First-principles data

Nb₃Ir₂Pt (P4/mmm)
functional: DFT-r2SCAN
CIE L*: 81
CIE 1976 a* coordinate: -1
color parameter b*: 0.00
CIE 1976 a,b chroma: 1

GeV₄Se₈ (I4̄m2)
functional: DFT-HSE06
calculated VBM–CBM gap: 0.0 eV

Ba₂Zn₃Ga₄Sn (P4̄m2)
functional: DFT-r2SCAN
formation energy per atom: -0.4 eV per atom

RbAgBrF (P6̄m2)
functional: r2SCAN+rVV10 shifted to the HSE06 gap
threshold energy for direct absorption of 1 per micrometer: 3.23 eV
calculated absorption threshold measured from the band-gap energy: 0.43 eV
threshold energy for direct absorption of 10 per micrometer: 4.78 eV
coefficient of direct absorption for 589 nm light: 0.00 per μm
ideal solar cell efficiency for a 0.5 μm thick absorber with direct absorption only: 2.1 %

AgRh₂F₁₂ (P1̄)
functional: DFT-HSE06
calculated VBM–CBM gap: 1.7 eV

La₂RhPdAu (P2₁/m)
functional: DFT-r2SCAN
average interband contribution to Im(ε) in the 800–2500 nm range: 31

C₁₄H₁₅BrO₄S (P1̄)
functional: r2SCAN+rVV10
average partial charge on carbon by Bader partitioning: 0.18 e
average partial charge on hydrogen by Bader partitioning: 0.07 e
average partial charge on oxygen by Bader partitioning: -1.22 e
average partial charge on sulfur by Bader partitioning: 1.38 e
average partial charge on bromine by Bader partitioning: -0.11 e

AsP (P3m1)
functional: r2SCAN+rVV10
interband absorption edge: 1.79 eV
opaque-surface solar absorptance α_sol: 68 %
light transmittance τ_v of a 10 nm layer: 52 %
width of the hyperbolic frequency range: 0.00 eV
average interband contribution to Im(ε) in the 800–2500 nm range: 0.00

NpO2(IO3) (Pna21)
functional: DFT-r2SCAN
μ_0M: 0.20 T

Ni₂AuGe₄ (R3̄m)
functional: DFT-r2SCAN
interband imaginary permittivity ε″ at 3 eV: 19
interband imaginary permittivity ε″ at 5 eV: 8.6

Cr2Rh3Ir4 (C2/m)
functional: DFT-r2SCAN
N_3d(E_F) of Cr in states/(eV·Cr atom): 0.84
N_4d(E_F) of Rh in states/(eV·Rh atom): 0.92
N_5d(E_F) of Ir in states/(eV·Ir atom): 0.81

Nb2PtS6 (C2/m)
functional: r2SCAN+rVV10
average partial charge on platinum by Bader partitioning: 0.19 e
average partial charge on niobium by Bader partitioning: 1.94 e
average partial charge on sulfur by Bader partitioning: -0.68 e

beta-MnS (F-43m)
functional: DFT-r2SCAN
net magnetization: 0.0 μB/atom

Cu₁₅Ga (P4/mmm)
functional: DFT-r2SCAN
reflectivity for light of wavelength 450 nm: 57 %
reflectivity for light of wavelength 550 nm: 68 %
reflectivity for light of wavelength 633 nm: 77 %
reflectivity for light of wavelength 650 nm: 79 %

HfPtGa (P6̄2m)
functional: DFT-r2SCAN
remark: metallic, and in good metals electrons carry most of the heat
B/G: 2.13
longitudinal sound velocity: 4.52 km/s
transverse sound velocity: 2.43 km/s
Debye sound velocity v_D: 2.71 km/s
Debye characteristic temperature: 312 K
κ_ph,min: 0.78 W/(m·K)

CsSrCl3 (P4/mbm)
functional: r2SCAN+rVV10 shifted to the HSE06 gap
refractive index in the long-wavelength limit: 1.62
ε_∞: 2.62
refractive index at a wavelength of 589 nm: 1.64
static electronic birefringence: 0.007
Δn at 589 nm: 0.008
Abbe number: 48

MoAt₃ (P6₃/mcm)
functional: r2SCAN+rVV10
spacing between the uppermost valence band and the next one of like spin: 0.00 eV

CsSmGeS₄ (P2₁2₁2₁)
functional: r2SCAN+rVV10
effective hole mass parallel to b: 0.36 m_0
a-axis hole effective mass: 4.5 m_0
hole effective mass along c: 29 m_0

PbVO(PO₄) (P1̄)
functional: r2SCAN+U
formation energy per atom: -2.3 eV per atom

Li₂CeSbSe₄ (I4̄m2)
functional: DFT-r2SCAN
volume per atom: 24 Å^3/atom

YRh₂Cu₃ (P6/mmm)
functional: DFT-r2SCAN
interband imaginary permittivity ε″ at 0.5 eV: 93
interband imaginary permittivity ε″ at 0.75 eV: 54
interband imaginary permittivity ε″ at 1 eV: 33
interband imaginary permittivity ε″ at 1.25 eV: 28
interband imaginary permittivity ε″ at 1.5 eV: 28
interband imaginary permittivity ε″ at 2 eV: 20

Sr₂RhPtZn (Imm2)
functional: DFT-r2SCAN
average partial charge on strontium by Bader partitioning: 1.29 e
average partial charge on rhodium by Bader partitioning: -1.13 e
average partial charge on platinum by Bader partitioning: -1.44 e
average partial charge on zinc by Bader partitioning: -0.02 e

BaSn4 (Cmcm)
functional: DFT-r2SCAN
interband imaginary permittivity ε″ at 3 eV: 9.8
interband imaginary permittivity ε″ at 5 eV: 4.6

C₁₄H₁₅BrClN₃O₃ (P1̄)
functional: r2SCAN+rVV10
calculated VBM–CBM gap: 1.2 eV